With HISS, we obtain for a Si dangling bond (backed by two O and one Si) with added SH near the interface of SiO2 on Si(110) (1.4 Å into the amorphous SiO2 from interface 1) (remark: one site in one model; the site was built around H, so may be tight; a lower structure may be missing; not checked against measurements) a passivation reaction energy (negative if exothermic) exchanging atoms with orthorhombic S8 and H2 molecules (Fermi level at mid-gap of Si) of -1.75 eV and a reaction energy ΔE of defect + H2S → passivated defect + 1/2 H2 (Fermi level at Si midgap, negative when exothermic) of -1.25 eV. With DFT-r2SCAN, we obtain for a Si dangling bond (backed by two Si and one O) with added SH near the interface of HfO2/SiO2 on Si(001) (0.6 Å beneath the top (001) surface of Si in contact with SiO2, interface 1) (remark: one site in one model; the site was built around H, so may be tight; a lower structure may be missing; not checked against measurements) a passivation reaction energy (negative if exothermic) exchanging atoms with orthorhombic S8 and H2 molecules (Fermi level at mid-gap of Si) of -1.49 eV and a reaction energy ΔE of defect + H2S → passivated defect + 1/2 H2 (Fermi level at Si midgap, negative when exothermic) of -1.21 eV. Calculations on V_O with SH added, near the amorphous Al2O3/amorphous InGaZnO4 interface (at a depth of 0.2 Å in amorphous InGaZnO4 from interface 1) with DFT-HSE06 (remark: one site in one model; a lower structure may be missing; the passivant doesn't stay bonded at the defect; not checked against measurements) yield a passivation reaction energy (negative if exothermic) exchanging atoms with orthorhombic S8 and H2 molecules (Fermi level at mid-gap of amorphous InGaZnO4) of -1.07 eV and a ΔE_pass for H2S → passivated defect + 1/2 H2, E_F at midgap of a-InGaZnO4 (negative = exothermic) of -0.64 eV. With DFT-HSE06, we obtain for a Si dangling bond (backed by three Si, a model of the Pb1 centre) with added SH near the interface of Si4O5N2/Si(001) interface (located in Si, interface 2 at a distance of 1.1 Å) (remark: one site in one model; the site was built around H, so may be tight; a lower structure may be missing; not checked against measurements) a passivation reaction energy (negative if exothermic) exchanging atoms with orthorhombic S8 and H2 molecules (Fermi level at mid-gap of Si) of -0.08 eV and a reaction energy ΔE of defect + H2S → passivated defect + 1/2 H2 (Fermi level at Si midgap, negative when exothermic) of 0.35 eV. With DFT-r2SCAN, we obtain for an O vacancy–SH complex near the amorphous SiO2/amorphous InGaZnO4 interface (model 2) (at a depth of 1.2 Å in amorphous InGaZnO4 from interface 1) (remark: one site in one model; the defect moves or rebonds away from this site; a nearby site is lower; a lower structure may be missing; the passivant doesn't stay bonded at the defect; includes a wider rearrangement of the stack; not checked against measurements) a passivation reaction energy (negative if exothermic) exchanging atoms with orthorhombic S8 and H2 molecules (Fermi level at mid-gap of amorphous InGaZnO4) of -2.10 eV and a ΔE_pass for H2S → passivated defect + 1/2 H2, E_F at midgap of a-InGaZnO4 (negative = exothermic) of -1.82 eV. With DFT-r2SCAN, we obtain for a Si dangling bond (backed by three O) with added SH near the interface of SiO2 on the polar faces of 4H-SiC (d = 4.6 Å into a-SiO2 from interface 1, 4H-SiC(0001) Si face / a-SiO2) (remark: one site in one model; the site was built around H, so may be tight; a lower structure may be missing; not checked against measurements) a passivation reaction energy (negative if exothermic) exchanging atoms with orthorhombic S8 and H2 molecules (Fermi level at mid-gap of 4H-SiC) of -2.15 eV and a passivation reaction energy (negative if exothermic) from H2S, releasing 1/2 H2 (Fermi level at mid-gap of 4H-SiC) of -1.87 eV.